DFT results

TaNi₂YO₆ in R3, no. 146 / DFT (r2SCAN) / Debye temperature Θ_D from the average sound velocity 464.8 K